Q: What does DFT (r2SCAN) give for a (110)-oriented Mo1 Pt4 W1 surface (P4/mmm) (3.9 Å film)?
A: The mean nearest-neighbor separation is 2.593 Å, the z_max − z_min of the slab's atomic positions is 1.938 Å and the shortest interatomic distance is 2.536 Å.

Task: estimate the MACE-MPA-0 (machine-learned potential) result for a neutral N self-interstitial in Al1 N7 Sc6 (R-3) (28-atom cell, from the pure elements).
Answer: defect formation enthalpy ΔH_f 2.88 eV

Task: estimate the DFT (r2SCAN) result for H substituting for O (site 2 of 5) in Li4MoO5 (P-1) (1 in 20) (remark: doubtful: differences from other cells or methods may come from unequal k-meshes, smearings or other settings).
Answer: largest atomic spin magnetic moment 0.536 μ_B

Task: estimate the HSE12s result for a (110) thin film of Ni1 Se1 (about 9 Å thick, with Te for the outermost Se).
Answer: DOS near E_F (about ±0.2 eV) 0.572 states/eV per atom

Task: estimate the DFT (r2SCAN) result for a (001)-oriented Al1 Ga2 Sr1 surface (Pnma) (11.4 Å film).
Answer: work function Φ 3.49 eV

Q: What does DFT (r2SCAN) give for a Sr-on-Ca substitution (next to 10 Ag and 8 Zn) in Ag5 Ca2 Zn5 (Pmmm) (1 in 4)?
A: The DOS near E_F (about ±0.4 eV) is 0.410 states/eV per atom.

Task: estimate the r2SCAN+rVV10 result for a (100)-oriented Co1 Hf1 Si3 surface (Cmmm) (7.6 Å film).
Answer: surface energy σ 2.16 J/m²

Task: estimate the DFT (LDA) result for a freestanding sheet of Co1 Mn1 Te2 (P-4m2) (3 layers) (remark: doubtful: the cells may be in different spin or electronic states, so their differences needn't come from the stated change).
Answer: magnetic moment 0.65 μB per atom

Task: estimate the DFT (LDA) result for Ni2Cu4Al9 (P-3m1).
Answer: DOS near E_F (about ±0.4 eV) 0.231 states/eV per atom

Q: What does TM give for a Ti-on-Cu substitution in khatyrkite (Al2Cu) (12.5% Ti)?
A: The DOS near E_F (about ±0.4 eV) is 0.386 states/eV per atom.

Task: estimate the hybrid DFT (HSE06) result for the (11-20) surface of RbLiGeF6 (P312) (5.2 Å film).
Answer: surface energy σ 0.25 J/m²

Task: estimate the SevenNet-0 (machine-learned potential) result for Nb1 Ta1 Zn6 (P4/mmm).
Answer: V/N 15.3 Å³/atom